Formula & Case & Method & Remark & Result \\
\hline
single Co atom inserted into an amorphous SiCN:H network with 21 at.% H & E_F = E_CBM − E_g/2 & HSE06 on r²SCAN geometries & not checked against measurements; the glass is a bond-switching model; the guest binds to a flaw of the glass in some cells & ground-state charge state 0.00 e \\
amorphous In-Ga-Zn oxide (In:Ga:Zn = 1:4:1) & Ga atom (bonded to 5 O; 3.33 Å from the defect) at an O vacancy holding two H (charge 0; as two H on metals; the missing O was bonded to 3 Ga and 1 Zn; nearest metals Ga at 1.7 Å, Ga at 2.0 Å, Ga at 2.4 Å, Zn at 2.7 Å and Ga at 3.5 Å) & r²SCAN & such values missed their lab check; a learned potential made the glass & C_Q (e²qQ/h) of ⁷¹Ga -20.1 MHz; electric-field-gradient (EFG) asymmetry η 0.82 \\
clean Ir(111) surface & Cl atom (bonded to W; Cl-W 2.31 Å) of intact adsorbed WCl6, 0.98 nm⁻² coverage & r²SCAN on r²SCAN+rVV10 geometries & at best metastable, as a reacted form is lower & Q_Bader of Cl (ground state) -0.45 e; final-state partial charge on Cl from Bader analysis, including the charge of the core hole 0.05 e; core-hole-induced increase in the adsorbate's Bader electron count (overestimates CT) 0.74 \\
amorphous 5:1:6 indium-gallium-zinc oxide & In atom (bonded to 5 O; to 6 O without the defect; 3.44 Å from the defect) at an O vacancy with one H 2.0 Å away (charge -1; as H on metal; the missing O was bonded to 1 In, 1 Ga and 1 Zn; the metals nearest to the vacant site are Zn at 1.6 Å, Ga at 1.7 Å, In at 2.3 Å, Zn at 3.4 Å and In at 3.4 Å) & r²SCAN & not checked against measurements; a learned potential made the glass; it may ionize in a larger cell; metals trap two of the electrons, and in HSE06 such forms are almost never as stable as charge +1; without the cell's charged background, about 0.2 eV higher per unit of positive charge; with the core hole its sign may differ & initial-state indium 1s core-electron binding energy minus its mean value in the film without defects -0.20 eV; initial-state indium 1s core-electron binding energy minus that of the same atom without the defect -0.21 eV \\